- BeGa2O4 [R-3]: derived from the study of a defect (r²SCAN, against HSE06's band edges), and from the study of self-trapping (r²SCAN, with the carrier's self-interaction removed) energy change on substituting a proton for a hole -1.37 eV
- BaNb2O6 [P4], H interstitial (H_i): derived from the study of a defect (r²SCAN, against HSE06's band edges), and from the study of self-trapping (r²SCAN, with the carrier's self-interaction removed) energy change on substituting a proton for a hole -1.96 eV
- Bi3NbO7 [C2221], interstitial H: derived from the study of a defect (r²SCAN, against HSE06's band edges), and from the study of self-trapping (r²SCAN, with the carrier's self-interaction removed) energy change on substituting a proton for a hole -1.02 eV
- Ga3O4F [Pnnm]: derived from the study of a defect (r²SCAN, against HSE06's band edges), and from the study of self-trapping (r²SCAN, with the carrier's self-interaction removed) energy change on substituting a proton for a hole -1.52 eV